Computed values

| Crystal | Symmetry | System | Method | Remark | Result | expt. |
|---|---|---|---|---|---|---|
| K2CuFe2(SH)S3 | Aem2 | - | r2SCAN | - | elastic shear modulus 16 GPa; Young's modulus of elasticity 42 GPa | - |
| spinel Co3Se4 | Fd-3m | - | r2SCAN | the magnetic order is undecided | site magnetic moment (max.) 2.04 Bohr magnetons; magnetization 0.00 T | - |
| Mg5 Na1 Ni2 O8 | No. 71 | - | r²SCAN+U | - | mean atomic volume 9.3 A^3/atom | - |
| Cu1 Fe1 Ga1 O5 Rh1 | No. 156 | - | r²SCAN+U+rVV10 | - | elastic shear modulus 53 GPa; Young's modulus of elasticity 147 GPa | - |
| Ga2RuO6 | Pbcn | - | HSE06 | - | calculated minimum vertical gap between the valence and conduction bands 1.06 eV; density 6.22 g/cm3 | - |
| Ba1 Cd1 O1 S1 | No. 119 | - | HSE06 | - | calculated E$_{gap}$ 1.29 eV | - |
| O6 Ru3 Ti1 | No. 191 | - | r²SCAN+U | the magnetic order is undecided | net magnetic moment μ 0.00 μ_B/atom | - |
| MnS$_2$ (manganese disulphide) | No. 166 | - | r²SCAN+rVV10 | - | bulk modulus K 38 GPa | MnS2 (hauerite, Pa-3): bulk modulus = 76 GPa (powder, isothermal, static compression) |
| (10-2)-oriented Hf1 S4 Sr2 surface | No. 14 | - | r²SCAN+rVV10 | - | E$_{surf}$ 0.65 J m⁻² | - |
| Al1 Bi1 Ge1 | No. 6 | - | r²SCAN+rVV10 | - | density 6.78 g/cm3; ΔE vs. competing phases 64 meV atom⁻¹; cohesive energy 3.39 eV per atom; density of states at the Fermi level 0.21 per eV per atom | - |
| (110)-oriented Fe3 Ni4 surface | No. 139 | - | r2SCAN | - | E$_{surf}$ 2.15 J m⁻² | - |
| CsNaAu2 | R-3m | - | r²SCAN+rVV10 | - | bulk modulus K 22 GPa | - |
| Ge2 O6 Ru1 | No. 162 | - | r2SCAN | - | mean atomic volume 9.7 A^3/atom | - |
| As1 Cd1 Sb1 Sn1 Te1 Zn1 | No. 156 | - | r²SCAN+rVV10 | - | mean atomic volume 30.1 A^3/atom | - |
| (11-20)-oriented Al1 Hf2 Ir1 Li2 Pt1 Sn1 surface | No. 160 | - | r2SCAN | - | work function φ 3.35 eV | - |
| Bi1 O5 Y2 | No. 2 | - | r²SCAN+rVV10 | - | density 6.69 g/cm3; ΔE vs. competing phases 46 meV atom⁻¹; cohesive energy 6.07 eV per atom | - |
| Ag1 Co1 Ru1 Sc1 Sr1 | No. 1 | - | r2SCAN | - | formation enthalpy -0.28 eV per atom | - |
| Pd6 Sn1 V1 | No. 123 | double counting: fixed, bands: r2scan, kelvin: 600 | r²SCAN+DMFT at 600 K with a fixed double counting, paramagnetic | - | calculated paramagnetic-phase band gap from dynamical mean-field theory 0.0 eV; largest screened local moment along one axis from paramagnetic DMFT 1.55 Bohr magnetons; largest DMFT instantaneous on-site magnetic moment (z component) 2.32 Bohr magnetons | - |
| Au1 Ba5 Hf2 O18 Sc1 Sr1 Ti2 | No. 156 | - | r2SCAN | - | calculated E$_{gap}$ 1.86 eV | - |
| Ga1 Hf1 Ir1 Os1 | No. 216 | - | r²SCAN+rVV10 | - | density 17.10 g/cm3; cohesive energy 7.15 eV per atom | - |
| Ba3 O9 Sc4 | No. 176 | - | r2SCAN | - | bulk modulus K 120 GPa | - |
| Al1 Ge1 Mn6 Ti4 | No. 166 | - | r2SCAN | - | elastic shear modulus 92 GPa; Young's modulus of elasticity 202 GPa | - |
| rutile MgF2 | P42/mnm | - | r²SCAN0 | - | calculated E$_{gap}$ 10.96 eV | band gap = 12.0 eV |
| Bi1 Cu3 O4 | No. 11 | - | r²SCAN+rVV10 | - | net magnetic moment μ 0.00 μ_B/atom | - |
| CoAlCrBSe6 | C2/m | - | r²SCAN+rVV10 | - | formation enthalpy -0.51 eV per atom | - |
| As2 Cu2 Mn1 O8 Zn1 | No. 12 | - | HSEsol | - | calculated minimum vertical gap between the valence and conduction bands 1.83 eV; density 5.62 g/cm3; ΔE vs. competing phases 55 meV atom⁻¹ | - |
| Fe1 Ir3 U2 | No. 194 | - | r2SCAN | - | mean atomic volume 17.4 A^3/atom | - |
| CuMn2WO6 | P1 | - | r²SCAN+U | the magnetic order is undecided | net magnetic moment μ 0.00 μ_B/atom | - |
| Mg2 O3 Zr1 | No. 119 | - | r2SCAN | the magnetic order is undecided | site magnetic moment (max.) 0.15 Bohr magnetons; magnetization 0.07 T; absolute value of the spin polarization at E$_F$ 8 %; E(lowest non-FM order) − E(FM) 0.0 meV per magnetic atom | - |
| Sb4 Sr5 V1 | No. 146 | - | r2SCAN | - | density 4.84 g/cm3; ΔE vs. competing phases 47 meV atom⁻¹; cohesive energy 3.46 eV per atom | - |
| TaS$_3$ (tantalum trisulphide) | No. 11 | - | r²SCAN+rVV10 | - | formation enthalpy -0.92 eV per atom | - |
| Zr3AlB8 | P6/mmm | - | r2SCAN | - | bulk modulus K 231 GPa | - |